Simulation summary

| crystal | symmetry | method | remark | result |
|---|---|---|---|---|
| LiAlS2 | P-3m1 | GGA-PBEsol | - | directionally averaged hole effective mass (harmonic mean) 0.638 m_0; modulus of rigidity (Hill average) 43.22 GPa; polycrystalline Young's modulus (Hill) 106.3 GPa; elastic stiffness constant C11 161.9 GPa; elastic stiffness constant C12 49.94 GPa |
| Mg2CdZn2Te5 | Imm2 | GGA-PBEsol | - | directionally averaged hole effective mass (harmonic mean) 0.290 m_0; modulus of rigidity (Hill average) 15.59 GPa; polycrystalline Young's modulus (Hill) 41.64 GPa; Poisson's ratio (Voigt–Reuss–Hill average) 0.335; longitudinal sound speed in the polycrystalline material 3.570 km s⁻¹ |
| Zn2PBr | I-42d | PBEsol+U | - | directionally averaged hole effective mass (harmonic mean) 0.786 m_0 |
| CdHg3Zn2S6 | P3m1 | GGA-PBEsol | doubtful: the gap is so narrow that the bands may be inverted | directionally averaged hole effective mass (harmonic mean) 0.114 m_0 |
| RbNaCa2AsSb | P4mm | MGGAC | doubtful | directionally averaged hole effective mass (harmonic mean) 1.439 m_0 |
| LuScS2F2 | Imma | GGA-PBEsol | - | directionally averaged hole effective mass (harmonic mean) 0.474 m_0; modulus of rigidity (Hill average) 61.07 GPa; polycrystalline Young's modulus (Hill) 157.3 GPa; maximum zone-centre phonon frequency ω_max of the modelled cell 412.7 1/cm; mixing enthalpy with respect to P4/nmm ScSF and P4/nmm LuSF 12.80 meV atom⁻¹; Poisson's ratio (Voigt–Reuss–Hill average) 0.288 |
| AgAlSeTe | I212121 | SOGGA | - | directionally averaged hole effective mass (harmonic mean) 0.313 m_0 |
| ScAuTe2 | R-3m | BEEF-vdW | - | directionally averaged hole effective mass (harmonic mean) 0.269 m_0; modulus of rigidity (Hill average) 9.50 GPa; polycrystalline Young's modulus (Hill) 26.22 GPa; elastic stiffness constant C11 41.19 GPa; elastic stiffness constant C12 18.08 GPa |
| BaSr2Ca2Te5 | C2/m | r²SCAN | - | directionally averaged hole effective mass (harmonic mean) 0.383 m_0; modulus of rigidity (Hill average) 22.20 GPa; polycrystalline Young's modulus (Hill) 55.06 GPa; maximum zone-centre phonon frequency ω_max of the modelled cell 173.4 1/cm; mixing enthalpy with respect to C2/m BaCa4Te5 and C2/m BaSr4Te5 7.606 meV atom⁻¹; Poisson's ratio (Voigt–Reuss–Hill average) 0.240 |
| Na3Hg2In3Te8 | P-4 | r²SCAN | - | directionally averaged hole effective mass (harmonic mean) 0.352 m_0 |
| LaNbS4 | C2/c | r²SCAN | - | directionally averaged hole effective mass (harmonic mean) 0.509 m_0 |
| InAl3SbAs3 | P3m1 | HLE17 | - | directionally averaged hole effective mass (harmonic mean) 0.243 m_0 |
| In3NbS4 | I-43m | MGGAC | doubtful | directionally averaged hole effective mass (harmonic mean) 2.064 m_0 |
| Hg2SiGeP4 | I-4 | LDA | - | directionally averaged hole effective mass (harmonic mean) 0.152 m_0 |
| SrPtWO6 | P312 | LDA | - | directionally averaged hole effective mass (harmonic mean) 1.509 m_0; modulus of rigidity (Hill average) 40.11 GPa; polycrystalline Young's modulus (Hill) 107.3 GPa; elastic stiffness constant C11 208.8 GPa; elastic stiffness constant C12 123.7 GPa |
| Rb2K2CdSb2 | R-3m | r²SCAN | - | directionally averaged hole effective mass (harmonic mean) 1.486 m_0 |
| Cd2HgSeTe2 | C2 | optPBE-vdW | - | directionally averaged hole effective mass (harmonic mean) 0.499 m_0 |
| W2MoS5Te | P3m1 | PBEsol+SOC | doubtful: the gap is so narrow that the bands may be inverted | directionally averaged hole effective mass (harmonic mean) 0.972 m_0 |
| Ga4P2AsSb | P-42m | r²SCAN | - | directionally averaged hole effective mass (harmonic mean) 0.139 m_0; modulus of rigidity (Hill average) 47.05 GPa; polycrystalline Young's modulus (Hill) 116.3 GPa; elastic stiffness constant C11 118.5 GPa; elastic stiffness constant C12 50.82 GPa |
| La2Zr2O5Te2 | I4/mmm | LDA | - | directionally averaged hole effective mass (harmonic mean) 0.481 m_0 |
| Rb2SeBr4 | I4/mmm | LDA | - | directionally averaged hole effective mass (harmonic mean) 4.846 m_0 |
| BaGaAlSe4 | P4/nbm | LDA | doubtful | directionally averaged hole effective mass (harmonic mean) 0.577 m_0 |
| InGa4Al2As7 | R3m | r²SCAN | - | directionally averaged hole effective mass (harmonic mean) 0.212 m_0 |
| Al4As2PSb | I-4 | AM05 | - | directionally averaged hole effective mass (harmonic mean) 0.250 m_0 |
| Sr2Ag2MgO2Se2 | I4/mmm | GGA-PBEsol | - | directionally averaged hole effective mass (harmonic mean) 0.389 m_0; modulus of rigidity (Hill average) 43.17 GPa; polycrystalline Young's modulus (Hill) 108.5 GPa; elastic stiffness constant C11 145.8 GPa; elastic stiffness constant C12 65.18 GPa |
| Sc3InO6 | P-3m1 | mTASK | - | directionally averaged hole effective mass (harmonic mean) 0.926 m_0 |
| Zn7S4Se3 | R3m | AK13 | - | directionally averaged hole effective mass (harmonic mean) 0.580 m_0 |
| SrPb3O4 | Pm | r2SCAN+rVV10 | - | directionally averaged hole effective mass (harmonic mean) 0.975 m_0; maximum zone-centre phonon frequency ω_max of the modelled cell 420.3 1/cm |
| MgPb2SSe2 | Cmc21 | GGA-PBEsol | - | directionally averaged hole effective mass (harmonic mean) 0.202 m_0; modulus of rigidity (Hill average) 20.94 GPa; polycrystalline Young's modulus (Hill) 53.96 GPa; Poisson's ratio (Voigt–Reuss–Hill average) 0.289; longitudinal sound speed in the polycrystalline material 3.269 km s⁻¹ |
| K3AlGa2Sb3H3 | Cm | GGA-PBEsol | doubtful | directionally averaged hole effective mass (harmonic mean) 0.178 m_0 |
| NaLaIn2Br6 | R3 | HLE17 | doubtful | directionally averaged hole effective mass (harmonic mean) 4.020 m_0 |
| BaSr2Bi2 | P-3m1 | mTASK | - | directionally averaged hole effective mass (harmonic mean) 0.749 m_0 |